free-standing HfO$_2$ slab (parent phase: polar orthorhombic Pca21, orientation: (111), cation layers: 4), polar axis c, with 1 × (F⁻ added on the positive face and O replaced by F on the negative face) per 45 Å² cell by r²SCAN+rVV10 (remark: not checked against measurements) -> γ$_{surf}$ (mean of both faces, relative to the crystal and free HF and H2O at 0 K) 1.12 J/m^2, E$_{rel}$ w.r.t. bulk monoclinic P21/c, HF(g) and H$_2$O(g) at 0 K 436.8 meV per cation, total energy of the corresponding bulk phase relative to the bulk m-phase (P21/c) 44.8 meV per cation, reaction energy per pair of surface charges added to the bare film, consuming HF and releasing H$_2$O (negative = favorable) -3.389 eV, vacuum-level shift on going from the negatively to the positively polarised face 0.59 eV, change in ionization potential relative to the bare film (from the bulk VBM, averaged over both surfaces) 0.23 eV
free-standing Hf$_{0.5}$Zr$_{0.5}$O$_2$ slab (parent phase: monoclinic P21/c, orientation: (010), cation layers: 6), Hf and Zr in alternate planes, with 2 HF taken up on each face per 27 Å² cell by r²SCAN+rVV10 (remark: not checked against measurements) -> γ$_{surf}$ (mean of both faces, relative to the crystal and free HF at 0 K) -0.86 J/m^2, excess energy over the bulk monoclinic (P21/c) polymorph and free HF molecules at 0 K -238.6 meV per cation, mean HF uptake energy per molecule, relative to the adsorbate-free film (negative if downhill) -2.115 eV
free-standing ZrO$_2$ slab (parent phase: monoclinic P21/c, orientation: (110), cation layers: 4), bare by r²SCAN+rVV10 (remark: not checked against measurements) -> γ$_{surf}$ (mean of both faces) 1.63 J/m^2, relative energy with the bulk monoclinic (P21/c) phase set to zero 982.8 meV per cation, unsigned vacuum potential jump ΔV$_{vac}$ between opposite faces 0.00 eV